Calculated properties

Task: estimate the HSE06 hybrid DFT result for BCuF6 (C2/m).
Answer: calculated smallest direct gap 2.76 eV

Q: What does r2SCAN meta-GGA give for Cu2S4ScY (Pm)?
A: The calculated smallest direct gap is 1.45 eV.

Task: estimate the r2SCAN meta-GGA result for Nd3O16Pa4Sm (P-4m2).
Answer: E_form -3.94 eV per atom

Q: What does r²SCAN+rVV10 give for HgIn2S4 (Fd-3m)?
A: The hydrogenic acceptor level depth EA − EV is 68.7 meV, the effective Bohr radius of a hydrogenic acceptor is 6.1 Å, the hydrogenic donor binding energy is 4.6 meV, the orbit radius of a donor electron in the hydrogenic model is 90.7 Å and the static permittivity εs in the screened Coulomb potential of a point charge is 17.2.

Task: estimate the r²SCAN+U result for SrNiO3 (P6322).
Answer: G-modulus 50 GPa and E 129 GPa

Q: What does r2SCAN meta-GGA give for a (0001) slab of NiP8W (P-31c) (another termination, nonmagnetic calculation)?
A: The surface energy σ is 1.05 J m⁻².

Q: What does r2SCAN meta-GGA give for B2La3Ni13 (P6/mmm) (remark: the magnetic order is undecided)?
A: The net magnetic moment μ is 0.00 μ_B/atom.

Q: What does r²SCAN+rVV10 give for Bi2O13SiSn4 (C2/c)?
A: The net magnetic moment μ is 0.00 μ_B/atom.

Task: estimate the r²SCAN+U+rVV10 result for AgF6Ni (P-1).
Answer: net magnetic moment μ 0.00 μ_B/atom

Q: What does r²SCANh give for Be11CrSe12 (Fdd2)?
A: The calculated bandgap energy is 1.61 eV.

Task: estimate the r2SCAN meta-GGA result for the (11-20) surface of LuMo(PO4)3 (R3c).
Answer: VBM depth below vacuum 8.44 eV

Task: estimate the r2SCAN meta-GGA result for Ag3Pt (Pm-3m) (remark: with spin-orbit coupling).
Answer: energy above the convex hull of competing phases 37 meV/atom

Q: What does HSE06+D3 give for W4(N2)(N3H)(N3)22 (P1) (remark: the magnetic order is undecided)?
A: The maximum local magnetic moment is 0.36 μ_B.

Q: What does r2SCAN meta-GGA give for CsMgO4SnTl (R3c)?
A: The V/N is 19.0 Å³/atom.

Task: estimate the r2SCAN meta-GGA result for Hf5In5Ru8 (I4/m).
Answer: E_form -0.45 eV per atom

Q: What does r2SCAN meta-GGA give for ZnTaSbO6 (P42nm)?
A: The self-trapping energy EST for electrons is 0.23 eV and the electron polaron level depth (E_CBM − ε_pol) is 1.25 eV.